1. trigonal Ir₂HfSc₂ in P-3m1, no. 164, (11-20) surface plane, 4.5 Å film: GGA-PBEsol specific surface energy 1.7 J m⁻²
2. tetragonal Al₃CuRu in I4mm, no. 107, (110) surface plane, 8.8 Å film: GGA-PBEsol specific surface energy 1.4 J m⁻²
3. rhombohedral SnCdO₃ in R3c, no. 161, (11-20) surface plane, 8.3 Å film: MACE-MPA-0 (machine-learned potential) specific surface energy 1.0 J m⁻²
4. monoclinic GaZn₂Ag₈ in C2/m, no. 12, (001) surface plane, 12.2 Å film: r²SCAN specific surface energy 1.1 J m⁻²
5. RuGa2 in Fddd, (001) surface, 8.7 Å film: GGA-PBEsol specific surface energy 1.9 J m⁻²
6. orthorhombic Sb₄SeTe₅ in Imm2, no. 44, (100) surface plane, 4.3 Å film: r²SCAN+D4 (remark: doubtful: it includes the strain energy of another functional's geometry) specific surface energy 0.2 J m⁻²
7. cubic IrVNbTi in F-43m, no. 216, (110) surface plane, 13.1 Å film: MACE-MPA-0 (machine-learned potential) specific surface energy 2.3 J m⁻²
8. orthorhombic Al₂Pd₈Hf in Immm, no. 71, (001) surface plane, 12.2 Å film: MACE-MPA-0 (machine-learned potential) specific surface energy 1.4 J m⁻²
9. tetragonal TiGeO₄ in I-4m2, no. 119, (100) surface plane, 3.7 Å film: rigid-ion Morse (force field) specific surface energy 1.6 J m⁻²
10. tetragonal Ru₂VNb in P4/mmm, no. 123, (110) surface plane, 4.1 Å film: r²SCAN+rVV10 specific surface energy 3.0 J m⁻²
11. B3N2P in I-4m2, (100) surface, 6.9 Å film: PBEsol+D3(BJ) (remark: doubtful: it includes the strain energy of another functional's geometry) specific surface energy 1.9 J m⁻²
12. tetragonal Rh₂CeB₂C in I4/mmm, no. 139, (100) surface plane, 5.7 Å film: r²SCAN specific surface energy 2.2 J m⁻²
13. CaPb2Te3 in P-3m1, (10-10) surface, 11.8 Å film: PET-MAD-S 1.6 (machine-learned potential) specific surface energy 0.5 J m⁻²
14. AlB2-type VB₂, (10-11) surface plane, 3.9 Å film: mBEEF (remark: doubtful: it includes the strain energy of another functional's geometry) specific surface energy 2.5 J m⁻²
15. CrN in I4/m, (110) surface, 15.9 Å film: GGA-PBEsol specific surface energy 1.4 J m⁻²
16. tetragonal Al₄CoIr₅ in P4/mmm, no. 123, (110) surface plane, 8.4 Å film: r²SCAN specific surface energy 2.2 J m⁻²